Calculated properties

Ca2Cu2PAs in P-6m2, -0.8% uniaxial strain along [1-100] / MACE-MPA-0 (machine-learned potential) / E_strained − E_unstrained: 0.504 meV/atom / applied uniaxial stress (σ > 0 for tension): -1.036 GPa
BaMgSiSn2 in No. 119, same cell size and shape as BaMgGaSn2 / r²SCAN / DOS within ~0.2 eV of E_F: 0.263 states/eV per atom
ordered Sn1.5GeSi0.5N4 in No. 160 / HSE / volume per atom: 11.1 Å3/atom
CaYIr2Ga in No. 44, shear strain of +3% between the [001] and [100] directions / PET-MAD-S 1.6 (machine-learned potential) / E_strained − E_unstrained: 2.255 meV/atom / σ_shear: 1.225 GPa
Zr2O in No. 164 / HISS / DOS within ~0.2 eV of E_F: 0.214 states/eV per atom / ⟨v_F⟩: 7.500 10⁵ m/s
In2AlBSb4 in No. 38 / GGA-PBEsol / formation energy from the elements: 0.18 eV/atom
ordered In0.2Al0.8Sb0.8As0.2 in No. 160 / TASK / calculated E_g: 0.91 eV
SnPbGe4S2Te4 in Cm, +3% biaxial strain in the (001) plane, other dimensions held / PET-OMAD-S (machine-learned potential) / E_strained − E_unstrained: 11.62 meV/atom / mean biaxial stress (tension positive): 2.215 GPa
ordered CdS0.75Te0.25 in No. 65 / GGA-PBEsol / Voigt–Reuss–Hill shear modulus: 31.78 GPa / VRH-averaged elastic modulus E: 83.47 GPa / Poisson's ratio (Voigt–Reuss–Hill average): 0.313 / polycrystalline longitudinal elastic wave velocity v_l: 4.239 km/s / transverse elastic wave velocity in the polycrystal: 2.211 km/s / elastic Debye temperature θ_D: 264.8 K
Ca2Ir3As in No. 166 / GGA-PBEsol / DOS within ~0.2 eV of E_F: 0.526 states/eV per atom / Voigt–Reuss–Hill shear modulus: 63.60 GPa / VRH-averaged elastic modulus E: 168.2 GPa / elastic modulus C11: 275.9 GPa / elastic modulus C12: 107.5 GPa / elastic modulus C13: 99.61 GPa
BaMgZn in No. 129 / HSEsol (remark: doubtful: the average over energy may be far from the value at the Fermi level itself, and can even change the other way) / DOS within ~0.2 eV of E_F: 0.589 states/eV per atom
ZrSn2S4Se2 in No. 8, (010) in-plane biaxial strain of -0.75% / rVV10 (remark: without LO-TO splitting) / top zone-centre optical mode: 314 cm-1
ordered Ga0.5Al0.5As0.75Sb0.25 in No. 5, (001) in-plane biaxial strain of -2% / HSE (remark: without LO-TO splitting) / top zone-centre optical mode: 370 cm-1
Ta3V2W in No. 65 / HSE / calculated E_g: 0.00 eV
Hf2TiSe3S3 in P1, at 3 GPa / rVV10 / volume per atom: 21.8 Å3/atom
Y2NBi in P4/nmm / HISS / softest optical mode frequency at q = 0 (negative if unstable): 52.34 cm-1